DFT results

A (001) slab of Ti2SrO5 (#63) (top layer a half layer of SrO, then O, from the bulk band edges) was studied in r2SCAN, where its ionization energy equals 4.93 eV. Within r2SCAN, a (10-11) slab of barium antimonate (#162) (top layer 2 O, then Sb) is found to have a filled surface states above valence top of 0.71 eV and a tensile surface stress averaged over directions of 0.8 N/m. Within r²SCAN+rVV10 with HSE06 band edges, Zr on Sb's site in rhombohedral SbI3 (R-3) is found to have a unpaired electrons (charge +1) of 0.00, a unpaired electrons (charge 0) of 1, a unpaired electrons (charge -1) of 0.00 and a unpaired electrons (charge -2) of 1. The H interstitial in barytocalcite barium calcium carbonate (at the chemical potential limit most favorable to the defect) was studied in r²SCAN with HSE06 band edges, where its formation energy with Fermi level at valence band top (charge +1) equals -1.56 eV and its formation energy with Fermi level at valence band top (charge -1) equals 5.03 eV.